Y2Si3N4O3 (P-421m), (100) surface, 11.5 Å film by LAK (remark: doubtful: it includes the strain energy of another functional's geometry) => surface energy γ 2.74 J/m²
TaNbO5 (Cm), (010) surface, 3.8 Å film by AM05 => E<sub>vac</sub> − E<sub>CBM</sub> 3.79 eV
wurtzite ZnS (P63mc), (10-10) surface, 13.1 Å film by DFT (PBEsol) => surface energy γ 0.48 J/m²
orthorhombic Zr<sub>4</sub>CrN<sub>5</sub> (Immm), neutral vacancy on the zirconium sublattice (site 2 of 2), 30-atom cell by DFT (PBEsol) => density of states within about 0.4 eV of the Fermi energy 0.317 states/eV per atom, spin polarisation near the Fermi level 6.90 %, M<sub>tot</sub> per cell 7.503 μ_B, maximum local spin moment 2.161 μ_B
orthorhombic MnW<sub>3</sub>Co<sub>2</sub>Ni<sub>2</sub> (Fmm2) by DFT (LDA) => average distance from W to its 12 nearest neighbors 2.579 angstrom
tetragonal HfNbCN (P4/mmm) by DFT (PBE) => cell volume per atom 11.5 Å³/atom
2H-SiC (P6<sub>3</sub>mc) by HSE06@PBE => calculated lowest direct band-gap energy E<sub>dir</sub> 5.040 eV [experiment: SiC (3C, F-43m): smallest direct gap = 6.0 eV (298 K)]
rhombohedral GeBi<sub>2</sub>Se<sub>2</sub>Te<sub>2</sub> (R3m) by DFT (PBE) => calculated band gap 0.33 eV
rock-salt ScSe (Fm-3m), (001) surface, 5.4 Å film by DFT (PBEsol) => work function φ 3.42 eV
antifluorite Be<sub>2</sub>B (Fm-3m), nickel on the beryllium site, 1 in 32 by DFT (PBE) (remark: doubtful) => substitution energy -0.30 eV
trigonal TiSSe (P3m1), two-dimensional crystal, 3 layers by optB88-vdW => density of states within about 0.2 eV of the Fermi energy 0.232 states/eV per atom
triclinic InGa<sub>4</sub>AlP<sub>6</sub> (P1), neutral vacancy on the gallium sublattice (site 3 of 4), 24-atom cell by DFT (PBEsol) (remark: doubtful) => M<sub>tot</sub> per cell 0.211 μ_B, maximum local spin moment 0.035 μ_B